When a Zn atom (bonded to 5 O; 3.30 Å from the defect) at an O vacancy (charge 0; the missing O was bonded to 3 Ga; nearest metals Ga at 1.2 Å, Ga at 1.7 Å, Ga at 2.6 Å, Ga at 3.1 Å and Ga at 3.1 Å) in amorphous Ga-Zn-O with Ga:Zn = 5:1 is calculated with DFT-r2SCAN (remark: not checked against measurements; a learned potential made the glass; includes a lasting rearrangement of the glass; with the core hole its sign may differ), the Zn 1s binding energy shift in the initial-state approximation, relative to the Zn mean in the pristine film is -0.01 eV and the initial-state Zn 1s core-level binding energy shift relative to the same atom in the defect-free structure is -0.24 eV.

We ran r2SCAN+rVV10 on one H2 molecule in Sc2O3 (amorphous) (at one cell's bottleneck, in a ring of 3 Sc and 3 O atoms, centred 1.83 Å from the nearest atom of the undisturbed glass, closest contact H to O 1.87 Å) (remark: not checked against measurements; a learned potential made the glass; bonds of the glass change; for the intact gas, which may also react with the glass) and found that its activation energy for permeation, from the gas phase to the top of the easiest path through the glass is 2.03 eV, its energy barrier for diffusion along the easiest path through the glass (highest point minus lowest-energy site) is 1.36 eV and its zero-point energy (ZPE) correction to the energy barrier for permeation is 0.21 eV.

We ran DFT-r2SCAN on interstitial Sb diffusion in nickel disilicide (Fm-3m, #225) and found that its Bader charge on Sb at the saddle point is 0.04 e, its transition-state antimony magnetic moment is 0 μB, its relaxation volume at the saddle point is 39.0 Å3, its shortest Sb-Ni interatomic distance at the saddle point is 2.31 Å and its shortest Sb-Si interatomic distance at the saddle point is 2.49 Å.

When a Zn atom (neighbours O at 1.91, 2.04 and 2.16 Å; H at 1.65 Å; nearest metal Zn at 2.76 Å; 1.65 Å from the defect) at an O vacancy with one H 2.1 Å away (charge -1; as H on metal; the missing O was bonded to 1 Ga and 2 Zn; the metals nearest to the vacant site are Ga at 1.5 Å, Zn at 1.6 Å, Zn at 1.9 Å, Ga at 3.3 Å and Zn at 3.4 Å) in amorphous 1:1:4 indium-gallium-zinc oxide is calculated with HSE06 on r2SCAN geometries (remark: such values missed their lab check; a learned potential made the glass; it may ionize in a larger cell; metals trap two of the electrons, and in HSE06 such forms are almost never as stable as charge +1), the ⁶⁷Zn quadrupolar coupling constant C_Q is 30.0 MHz and the quadrupolar asymmetry parameter η_Q is 0.35.

We ran DFT-PBEsol on the band of the scissor of GeH2 bonded to Ge (mixed with the scissor of GeH2 bonded to two Ge; one mode per cell) at the reacting site after the step Ge2H6(g) → Ge2H5* + H* (at neighbouring atoms of two dimers in one row (bare Si and bare Ge)) on clean Si(001)-2×1 (2.4 nm² cell) (remark: the product may have lower forms) and found that its vibrational frequency in the harmonic approximation is 793 cm-1.

When Si-Si oxidation by ClO⁻(aq) at Si(OH)2-Si (edge of H-passivated Si10 cage, Si(100) cluster model) (+3 explicit H2O, 1 M etchant, 1-step oxidation) is calculated with ωB97M-V/SMD//B3LYP-D4 (remark: this method missed its lab check), the complexation free energy at 25 °C (reactant complex minus separated reactants) is 13.0 kJ/mol, the Gibbs energy of the transition state relative to the separated reactants (2 Si-O bonds form, Si-Si breaks and O-Cl breaks, 25 °C) is 31.9 kJ/mol and the free energy of the product complex with respect to the isolated reactants at 25 °C is -485.6 kJ/mol.

We ran RPBE//r2SCAN+rVV10 on the ligand transfer F* + SiCl(CH3)3 → Cl* + SiF(CH3)3, which hands Cl to a top Zr atom (originally bonded to 5 F and 3 O) on fluorinated monoclinic ZrO2(-111), with 18.0 F per nm² (1.33 nm² cell) (remark: not checked against measurements; the starting site has a lower form; the surface is metastable, as it has a lower form) and found that its adsorption energy before reaction (negative if bound) is 0.40 eV, its reaction energy with products still adsorbed, relative to the separated reactants is 0.92 eV and its overall reaction energy for the lowest-energy surface structure found, separated reactants to separated products is 0.21 eV.

When an O atom (bonded to 2 Ga and 1 Zn; 3.52 Å from the defect) at an O vacancy with one H 4.8 Å away (charge -1; as H on metal; the missing O was bonded to 1 In and 2 Zn; the metals nearest to the vacant site are In at 1.4 Å, Zn at 2.0 Å, Zn at 2.5 Å, Zn at 3.1 Å and Zn at 3.3 Å) in amorphous 1:1:2 indium-gallium-zinc oxide is calculated with DFT-r2SCAN (remark: such values missed their lab check; a learned potential made the glass; metals trap two of the electrons, and in HSE06 such forms are almost never as stable as charge +1), the ¹⁷O NMR quadrupolar coupling parameter C_Q is 5.49 MHz and the quadrupolar asymmetry parameter η_Q is 0.86.